a-GaZnO (Ga:Zn = 1:5), Zn atom (bonded to 4 O; 3.98 Å from the defect) at an O vacancy (charge +2; the missing O was bonded to 4 Zn; nearest metals Zn at 2.1 Å, Zn at 2.4 Å, Zn at 2.6 Å, Zn at 3.0 Å and Ga at 3.2 Å) by LAK on r2SCAN geometries (remark: such values missed their lab check; a learned potential made the glass; includes a lasting rearrangement of the glass) -> ⁶⁷Zn NMR quadrupolar coupling parameter C_Q 17.2 MHz
non-crystalline In–Ga–Zn oxide with [In]:[Ga]:[Zn] = 1:3:6, Zn atom (bonded to 4 O at 1.96 to 1.99 Å), melt-quench model no. 7, without defects by r²SCAN (remark: such values missed their lab check; a learned potential made the glass) -> ⁶⁷Zn NMR quadrupolar coupling parameter C_Q -11.8 MHz, EFG asymmetry parameter η 0.69